Compound & Symmetry & Case & Method & Remark & Result \\
\hline
gaseous Co(MeCp)(C4H6) & - & name: (butadiene)(methylcyclopentadienyl)cobalt & binary-encounter-Bethe (BEB) theory on Hartree-Fock orbitals with an ωB97M-V threshold & not checked against measurements; its ionization threshold is unsure & σ$_{ion}$ (total, electron impact, 50 eV) 23.1 Å²; σ$_{ion}$ (total, electron impact, 70 eV) 25.0 Å²; σ$_{ion}$ (total, electron impact, 100 eV) 25.0 Å²; σ$_{ion}$ (total, electron impact, 200 eV) 20.7 Å²; σ$_{ion}$ (total, electron impact, 500 eV) 12.7 Å²; σ$_{ion}$ (total, electron impact, 1000 eV) 7.82 Å² \\
bare Ir(111) & - & band of the symmetric C-H stretch of CH2 bonded to C and Ir (one mode per cell) at the reacting site after the step Pt(MeCp)Me3 → C9H15Pt* + H* (Pt(MeCp)Me3 dissociates at a C-H bond of the ring's methyl), 1.0 nm² cell & rev-vdW-DF2 & the product may have lower forms & bond length averaged over the stretching bonds 1.098 angstrom \\
unsupported 6-cation-layer HfO$_{2}$ (101) slab cleaved from the tetragonal P42/nmc phase & - & indexed on a 3.6 × 3.6 × 5.2 Å cell, with 2 H2O taken up on each face, doped with 1 La for Hf and 1 interstitial H per 45 Å² cell, dopants in the middle layers & one-shot HSE06 on r²SCAN+rVV10 orbitals and geometries & not checked against measurements; sensitive to the arrangement of H; the k-mesh can miss a band edge & IP (face with the higher vacuum level prior to doping) 7.71 eV; IE at the face with the lower vacuum level in the undoped film 6.85 eV; EA of the face with the higher vacuum level before doping 2.50 eV; electron affinity of the surface that had the lower vacuum level before doping 1.65 eV; computed band gap (counting any surface states) 5.21 eV \\
4H-CSi & - & Cd dopant on a Si site, 4H phase, h site of the Si sublattice, +1 charge state, spin moment 3 μ$_{B}$ & HSE & its small supercell probably lowers the symmetry; from a small supercell, whose images affect the defect strongly & Cd–C distance to the 3 nearest C neighbors 2.16 angstrom; Cd–C bond-stretching stiffness for each of the 3 C atoms closest to Cd 7.2 eV/Å²; interatomic distance r(Cd–C) to the 4th closest C atom 2.18 angstrom; k$_{stretch}$(Cd–C) for the 4th nearest C 6.4 eV/Å² \\
CoCl2 adsorbed on Al/Co-terminated CoAl(110) precovered with 17.6 Co per nm² & - & 0.91 nm² cell & optB88-vdW//rev-vdW-DF2 & the same calculation in rev-vdW-DF2 missed its lab check on clean surfaces; it may split as it lands & E$_{ads}$ (negative if bound) -3.82 eV \\
P42/nmc tetragonal Hf$_{0.5}$Zr$_{0.5}$O$_{2}$, Zn on 3.12% of cation sites, compensating O vacancies on 1.56% of O sites & - & -2% biaxial strain relative to the polar phase's (111) plane, lowest-energy orientation for this phase, one Zr$_{16}$Hf$_{15}$ZnO$_{63}$ SQS cell & r²SCAN & the same calculation in r2SCAN+rVV10 missed its lab check; the tetragonal cell is distorted, and is tetragonal only on average & energy above the polar Pca2_1 film 10.3 meV per formula unit \\
a-InGaO (In:Ga = 1:2) & - & O atom (bonded to 1 In and 2 Ga at 1.85 to 2.11 Å) (the lower in coupling of 2 such), melt-quench model no. 5, without defects & r²SCAN & such values missed their lab check; a learned potential made the glass & oxygen-17 quadrupolar coupling C_Q 5.50 MHz; quadrupolar asymmetry 0.19 \\
Ge(100)-(2×1), with one OH and one H on each dimer, and every OH on the same side of the row & - & band of the rock of CH3 bonded to N (mixed with the antisymmetric N-C stretch of CH3 bonded to N; the 3rd highest in wavenumber of 3 such; 6 modes per cell) at the reacting site after the step O-H* + Hf(NMe2)4 → O-Hf(NMe2)3* + HNMe2, 1.3 nm² cell & GGA-PBEsol & not checked against measurements; another conformer than in r2SCAN+rVV10; the product may have lower forms & I$_{IR}$ per cell (E ⊥ surface) 5.2 km/mol \\
bixbyite In$_{2}$O$_{3}$ & Ia$\bar{3}$ & Mg-F pair ($\mathrm{Mg_{In}}$–$\mathrm{F_{i}}$), charge -1, spin 1/2, on the In site with 6 O at a mean 2.18 Å, about C1 symmetry, nucleus: O with 1 Mg at 2.01 Å and 2 In at 2.18 to 2.26 Å, with the most spin & HSE & a lower, rearranged state exists & ¹⁷O Fermi contact term -49.7 MHz; axial component of the ¹⁷O hyperfine tensor, (A∥ − A$_{iso}$)/2 -131 MHz; ¹⁷O nuclear quadrupole coupling e²Qq/h -14.1 MHz; η$_{EFG}$ 0.08; N↑ − N↓ in the atom's Voronoi cell 0.878 electrons; PAW-sphere s spin population of the atom 0.013 electrons \\
A-La$_{2}$O$_{3}$ & - & Al-H pair ($\mathrm{Al_{La}}$–$\mathrm{H_{i}}$), q = -1 & r²SCAN & such values missed their lab check, which had only other elements & initial-state shift in La 3d core-electron binding energy (ΔCEBE) from its perfect-crystal value, for a single atom 2.0 Å from the defect center 0.02 eV; average change in lanthanum 3d binding energy from its perfect-crystal value for 2 atoms 2.5 Å from the defect center (initial-state approximation) 0.13 eV; initial-state shift in La 3d core-electron binding energy (ΔCEBE) from its perfect-crystal value, for a single atom 4.4 Å from the defect center 0.09 eV; average change in lanthanum 3d binding energy from its perfect-crystal value for 2 atoms 4.5 Å from the defect center (initial-state approximation) -0.19 eV; initial-state shift in La 3d core-electron binding energy (ΔCEBE) from its perfect-crystal value, for a single atom 4.7 Å from the defect center 0.11 eV; initial-state shift in La 3d core-electron binding energy (ΔCEBE) from its perfect-crystal value, for a single atom 6.3 Å from the defect center -0.15 eV \\
reaction Ni(dmap)2* → Ni(dmap)* + dmap* on Ni/Si-terminated NiSi(111) precovered with 7.8 Ni per nm² & - & 1.54 nm² cell, dmap: 1-dimethylamino-2-propoxide & harmonic transition-state theory on rev-vdW-DF2 & this method missed its lab check on clean surfaces' barriers; the barrier may be too high, as the path starts above the reactants' lowest state; DFT didn't follow the whole path; may be too fast, as any rise to the separated fragments isn't counted & log₁₀ of the forward rate constant k$_{f}$ (s⁻¹) at 200 °C 9.1; log₁₀ of the forward rate constant k$_{f}$ (s⁻¹) at 300 °C 9.7; log₁₀ of the forward rate constant k$_{f}$ (s⁻¹) at 400 °C 10.2; log10 of the reactive sticking probability at 300 °C 0.0 \\
amorphous In-Ga oxide (In:Ga = 1:5) & - & Ga atom (bonded to 4 O; 3.22 Å from the defect) at an O vacancy holding one H (charge +1; as H on metal; the missing O was bonded to 1 In and 2 Ga; nearest metals Ga at 1.7 Å, In at 2.1 Å, Ga at 2.3 Å, Ga at 3.2 Å and Ga at 3.4 Å) & LAK on r²SCAN geometries & such values missed their lab check; a learned potential made the glass & C_Q (e²qQ/h) of ⁷¹Ga -6.5 MHz \\